Computed values

Formula, Space group, System, Functional, Result
BaSrTiZrO₆, F-43m, ε_biax = -2.4% in the (001) plane, CHGNet 0.3.0 (machine-learned potential), strain energy 15.44 meV/atom; average in-plane stress (tensile positive) -7.909 GPa
CaGa4O7, C2/c, -1% biaxial strain in the (001) plane, GFN1-xTB (tight binding), strain energy 1.252 meV/atom; average in-plane stress (tensile positive) -1.536 GPa
CdZnSeTe, Pmm2, ε_biax = -1% in the (001) plane, LDA, strain energy 1.115 meV/atom; average in-plane stress (tensile positive) -0.622 GPa
In₂Ga₂PAs₂Sb, Pmm2, +0.8% uniaxial strain parallel to [001], revPBE+D3(BJ), strain energy 0.297 meV/atom; tension-positive uniaxial stress 0.455 GPa